Computed values

Crystal, Space group, Case, Method, Remark, Result
TaNb10, C2/m, at 10 GPa, r²SCAN, -, distance from niobium to the furthest atom in its first coordination sphere 2.827 angstrom; relative volume variation -5.031 %
LuTlSe2, R-3m, -, r²SCAN, -, formation energy -1.55 eV/atom
Sc4ZrN5, I4/m, -, r²SCAN, -, density of states within about 0.2 eV of the Fermi energy 0.142 states/eV per atom; Hill shear modulus 174.8 GPa; modulus of elasticity (Hill average) 416.3 GPa; C11 451.0 GPa; C12 108.3 GPa; C13 110.5 GPa
lithium metastannate, Cmc2_1, -, SevenNet-0+D3(BJ) (machine-learned potential), -, V/N 12.0 Å³ per atom
FeIr2Zn, R-3m, spins tetrahedral, AM05, -, net magnetic moment μ 0.00 μ_B/atom
Mo3TaSe8, P-3m1, -, r2SCAN+rVV10, -, theoretical density 7.266 g/cm^3; mean nearest-neighbour (NN) spacing 2.559 angstrom; lattice parameter a 3.368 angstrom; lattice parameter c 25.60 angstrom; ⟨d⟩ from the Mo site to its 6 NNs 2.554 angstrom
BClBrI, P2_1/m, -, GW (G₀W₀@HSE06), -, "calculated direct gap Eg,dir 6.754 eV"
GeSeTe, -, nanosheet, vdW-DF-cx, doubtful, work function φ 5.32 eV
VNi, Pm-3m, -, GGA-PBEsol, -, density of states within about 0.2 eV of the Fermi energy 1.696 states/eV per atom; average vF 2.627 10⁵ m/s; spin polarisation in the vicinity of the Fermi level 6.54 %; maximum local spin moment 0.720 μ_B
HfZrIr2Co2Tl2, P-4m2, -, LDA, -, net magnetic moment μ 0.23 μ_B/atom
Fe2Ni9Cu, P4/mmm, -, PET-OMat-S (machine-learned potential), -, V/N 11.0 Å³ per atom
KNiGaF6, P312, -, r²SCAN, -, V/N 14.8 Å³ per atom
Zr2Fe8SiGe3, Amm2, spins alternating (100) planes, HSE, -, V/N 14.7 Å³ per atom
Bi2Si3O9, P6_3/m, at 8 GPa, TPSS, -, me* 1.07 mₑ
BaIr, Cmcm, -, BLYP, -, calculated energy gap 0.00 eV
LiAuZn2Ge, I4mm, -, HSE, -, density of states within about 0.2 eV of the Fermi energy 0.360 states/eV per atom
CaNiF6, R-3, -, LDA, -, calculated energy gap 1.60 eV
CdHfNbC, P2/m, -, MACE-MPA-0 (machine-learned potential), -, V/N 17.0 Å³ per atom
Pb3CdSe4, Amm2, at 1 GPa, rev-vdW-DF2, -, absorption edge at α = 10 μm⁻¹ 1.380 eV; reflectance R at λ = 589 nm 50.96 %; index of refraction at 589 nm 4.877; index of refraction at 193 nm 1.012; optical extinction coefficient at a wavelength of 193 nm 1.717
Ba2SrFeO6, Fm-3m, -, r²SCAN, -, incompressibility 113 GPa
La2HfRh4Ge3, P-4m2, -, r²SCAN, -, V/N 19.2 Å³ per atom
Pb4Hg2S5Se, P3m1, -, PET-OMat-S (machine-learned potential), without LO-TO splitting, highest-frequency Γ mode without LO–TO splitting 244 cm-1
elemental bromine, Immm, -, rev-vdW-DF2, -, density of states within about 0.2 eV of the Fermi energy 0.685 states/eV per atom; average vF 6.856 10⁵ m/s; structural energy difference relative to the Cmce form 80.67 meV per atom
Ga5NAs3Bi, R3m, -, PET-OMat-S (machine-learned potential), without LO-TO splitting, highest-frequency Γ mode without LO–TO splitting 539 cm-1